Calculated properties

## gaseous RhBr4, name: rhodium tetrabromide
CCSD(T)//ωB97X-D3(BJ) results
remark: not checked against measurements
vertical ionization energy: 9.39 eV
ionization energy (adiabatic): 9.11 eV
EA (vertical): 3.97 eV

## gaseous Ru(allyl)(cod), name: (allyl)(1,5-cyclooctadiene)ruthenium
B2GP-PLYP-D3(BJ)//ωB97X-D3(BJ) results
remark: not checked against measurements
vertical ionization energy: 6.96 eV
ionization energy (adiabatic): 6.12 eV
EA (vertical): 1.28 eV
adiabatic electron affinity (EA_a): 1.52 eV
anion vertical detachment energy: 2.12 eV

## gaseous Se(NHMe)2, name: bis(methylamido)selenium
B2GP-PLYP-D3(BJ)//ωB97X-D3(BJ) results
remark: not checked against measurements
vertical ionization energy: 8.52 eV
ionization energy (adiabatic): 7.56 eV

## gaseous InMe3(CO), name: carbonyltrimethylindium
r2SCAN-D4//ωB97X-D3(BJ) results
remark: not checked against measurements
vertical ionization energy: 8.49 eV
ionization energy (adiabatic): 7.60 eV
adiabatic electron affinity (EA_a): 0.68 eV
anion vertical detachment energy: 1.38 eV

## gaseous ScMe2(OH), name: hydroxodimethylscandium
ωB97M-V//ωB97X-D3(BJ) results
remark: not checked against measurements
vertical ionization energy: 8.85 eV
ionization energy (adiabatic): 8.16 eV
EA (vertical): 0.19 eV
adiabatic electron affinity (EA_a): 0.40 eV
anion vertical detachment energy: 0.63 eV

## gaseous BCl(AsH3), name: (arsine)chloroboron
r2SCAN-D4//ωB97X-D3(BJ) results
remark: not checked against measurements; the neutral has a lower form
vertical ionization energy: 8.75 eV
ionization energy (adiabatic): 6.94 eV
adiabatic electron affinity (rearranged anion): 3.48 eV

## gaseous TiCl3(OPh), name: trichloro(phenoxo)titanium
ωB97M-V//ωB97X-D3(BJ) results
remark: not checked against measurements
vertical ionization energy: 9.04 eV
ionization energy (adiabatic): 8.54 eV
EA (vertical): 2.01 eV
adiabatic electron affinity (EA_a): 2.74 eV

## gaseous XeF3, name: xenon trifluoride
PBE0-D3(BJ)//ωB97X-D3(BJ) results
remark: not checked against measurements
vertical ionization energy: 12.17 eV
ionization energy (adiabatic): 10.90 eV
EA (vertical): 3.52 eV
adiabatic electron affinity (EA_a): 4.01 eV
anion vertical detachment energy: 4.31 eV

## gaseous GaMe2(OPh), name: dimethyl(phenoxo)gallium
r2SCAN-D4//ωB97X-D3(BJ) results
remark: not checked against measurements
vertical ionization energy: 7.86 eV
ionization energy (adiabatic): 7.39 eV
adiabatic electron affinity (EA_a): 0.59 eV
anion vertical detachment energy: 1.58 eV

## gaseous IrO2(OH), name: hydroxodioxoiridium
CCSD(T)//ωB97X-D3(BJ) results
remark: not checked against measurements
vertical ionization energy: 10.70 eV
ionization energy (adiabatic): 10.35 eV
EA (vertical): 1.56 eV
adiabatic electron affinity (EA_a): 2.09 eV
anion vertical detachment energy: 2.56 eV

## gaseous WCl5(SMe), name: pentachloro(methanethiolato)tungsten
PBE0-D3(BJ)//ωB97X-D3(BJ) results
remark: not checked against measurements
vertical ionization energy: 9.39 eV
adiabatic IE with rearrangement upon ionization: 8.59 eV
EA (vertical): 3.58 eV
adiabatic electron affinity (EA_a): 3.87 eV
anion vertical detachment energy: 3.99 eV

## gaseous Ga(OH)3, name: trihydroxogallium
r2SCAN-D4//ωB97X-D3(BJ) results
remark: not checked against measurements
vertical ionization energy: 10.87 eV
ionization energy (adiabatic): 10.52 eV
adiabatic electron affinity (EA_a): 0.68 eV
anion vertical detachment energy: 1.99 eV

## gaseous ReI3, name: rhenium triiodide
B2GP-PLYP-D3(BJ)//ωB97X-D3(BJ) results
remark: not checked against measurements
vertical ionization energy: 7.70 eV
ionization energy (adiabatic): 7.39 eV
adiabatic electron affinity (EA_a): 2.73 eV

## gaseous GaCl2(NH3), name: amminedichlorogallium
PBE0-D3(BJ)//ωB97X-D3(BJ) results
remark: not checked against measurements
vertical ionization energy: 7.99 eV
ionization energy (adiabatic): 6.67 eV
EA (vertical): 1.34 eV
adiabatic electron affinity (AEA) with the anion as a loose complex of fragments: 2.32 eV
negative-ion vertical detachment energy (ion made up of loosely held fragments): 3.81 eV

## gaseous SiH3Et, name: ethylsilane
r2SCAN-D4//ωB97X-D3(BJ) results
remark: not checked against measurements
vertical ionization energy: 10.54 eV
ionization energy (adiabatic): 9.51 eV

## gaseous BO(OH), name: hydroxooxoboron
CCSD(T)//ωB97X-D3(BJ) results
remark: not checked against measurements
vertical ionization energy: 12.51 eV
ionization energy (adiabatic): 12.02 eV